DFT results

DFT (r2SCAN) gives GaCo4Mn3 in I4/mmm a B0 of 198 GPa. DFT-PBEsol gives a (010)-oriented Al5Ag3Ba surface in Cmcm a work function Φ of 3.79 eV. hybrid DFT (HSE06) predicts that AlGaLi2Te4 in I-4 (window: 150 450) has a HSE06-calculated scattering efficiency S of the strongest Raman band in the 150–450 cm⁻¹ region of 66.5 10⁻⁹ per cm and steradian, a total Raman scattering efficiency in the 150–450 cm⁻¹ range (HSE06, LO modes excluded) of 310.6 10⁻⁹ per cm and steradian, a HSE06 peak area of the strongest Raman mode in the 150–450 cm⁻¹ region, normalized to the area of the entire spectrum of 2 % and a highest Γ-point phonon frequency without LO–TO splitting (HSE06) of 323 cm^-1. Boltzmann equation in r²SCAN gives SnCdCu2Te2Se2 in C2 (temperature: 300) a mean relative phonon linewidth at room temperature (r2SCAN) of 2.8 % and an off-diagonal share of κ_lat at room temperature with the r2SCAN meta-GGA of 2.10 %. hybrid DFT (HSE06) predicts that sulvanite-type copper vanadium telluride has a lattice contribution to the a-axis thermal conductivity at room temperature (HSE06 + BTE) of 5.28 W/m·K, a HSE06-BTE κl ∥ b at room temperature of 5.28 W/m·K, a HSE06 κph(300 K) along the crystallographic c axis from the Peierls–Boltzmann equation of 5.28 W/m·K, a Λ50 at room temperature (phonon BTE, HSE06) of 78.5 nm, a mean lattice contribution to the thermal conductivity at room temperature with all elements monoisotopic (Boltzmann equation, HSE06) of 5.38 W/m·K and a relative weight of the four-phonon channel in the scattering of phonons that carry heat, from HSE06-based Boltzmann transport at room temperature of 15.6 %. DFT (r2SCAN) predicts that a (11-3)-oriented In3Ag2Sr surface in C2/m has a surface formation energy of 0.61 J m⁻². r²SCAN+rVV10 predicts that TcNbSc in P4/nmm has a formation energy from the elements of -0.30 eV per atom. Eliashberg theory (on r²SCAN's linear response, with PBEsol's spin-orbit correction) predicts that Hf5Sn3 in P63/mcm has a Sommerfeld constant from r2SCAN with any spin-orbit coupling correction included of 10.41 mJ/(mol K²), an anisotropic Eliashberg Tc (r2SCAN, with any spin-orbit correction) of 0.0 K, an electron-phonon coupling constant λ of 0.31, a Tc from the isotropic Eliashberg equations using r2SCAN with any SOC correction applied of 0.0 K, a λ⟨ω²⟩ (r2SCAN, with any SOC correction) of 47 meV² and an Allen–Dynes logarithmic average frequency of 10.1 meV.